Crystal	Symmetry	System	Method	Total energy per atom referenced to zero strain [meV/atom]	Average of the two in-plane principal stresses (tension taken as positive) [GPa]
monoclinic AlGaS₂Se	Cm	(100)-plane biaxial strain: +1%, cell clamped out of plane	SG4	1.016	0.847